Calculated properties

compound, space group, theory, surface energy per unit area [J m⁻²]
Li₂Pd₃B (110) surface, P4₃32, r2SCAN meta-GGA, 1.21
Nd₆IrO₁₂ (213̄1) surface, R3̄, r2SCAN meta-GGA, 0.93